Computed values

crystal & symmetry & functional & result \\
\hline
film of cubic Co$_{2}$MnSi(111) on cubic lanthanum tristannide (111) & - & r2SCAN+rVV10 & work of separation 2.96 J/m²; shortest distance across 2.47 Å; contact potential 0.150 eV \\
rhombohedral CaSnF$_{6}$(01$\bar{1}$2)/orthorhombic ruthenium diarsenide (010) heterointerface & - & r2SCAN+rVV10 with HSE06 band edges & valence offset (film less substrate) -5.43 eV; conduction offset (film less substrate) 1.54 eV \\
RbFe2Te3 & Cmcm & r²SCAN & largest atomic moment 3.23 μB; magnetisation 0.00 T; lead of parallel spins over the best other order -336 meV per magnetic atom \\
tetragonal lanthanum copper oxyselenide (102)/orthorhombic antimony selenide (100) heterointerface & - & r2SCAN+rVV10 with HSE06 band edges & valence offset (film less substrate) 0.869 eV; conduction offset (film less substrate) 2.15 eV \\
Sc$_{4}$BiTe$_{3}$ & P$\bar{3}$m1 & r2SCAN+rVV10 & bulk modulus 69 GPa \\
film of monoclinic molybdenum dioxide (10$\bar{1}$) on fcc aluminum(100), lattice match 4 & - & r2SCAN+rVV10 & work of separation 2.68 J/m²; shortest distance across 1.77 Å; contact potential 0.544 eV \\
P-4m2 AlGaAs2(112) [zincblende (110)] on R32 Ga7Te10(01-12) & - & r2SCAN+rVV10 & work of separation 0.607 J/m²; shortest distance across 2.40 Å; interface dipole -0.268 eV \\
BaGe$_{2}$ & Pnma & an estimate of the branch point (r2SCAN+rVV10) & height of the branch point above the valence-band top 0.15 eV \\